Simulation summary

Formula & Space group & Method & Result \\
\hline
VMoO5F & Pc & r2SCAN+U with the gap of HSE06, with independent particles & imaginary part of the film's refractive index at 248 nm 1.31; index of refraction of the film at 248 nm 2.97 \\
Ba3MgTe2S3 & P63/mcm & r2SCAN+rVV10 & bulk modulus B 34 GPa \\
CsRbIn2O3 & P213 & r2SCAN & pressure coefficient of the mean refractive index -4.90 10⁻³ per GPa; highest photoelastic stress coefficient 19.11 per TPa; largest longitudinal-mode acousto-optic figure of merit 7.64 10⁻¹⁵ s³/kg; maximum Brillouin figure of merit n⁷p²/(ρv) 7.0 10⁻⁹ m² s/kg \\
CsBa2Pd2Si15 & I-4m2 & r2SCAN & net spin moment 0.00 μ_B/atom \\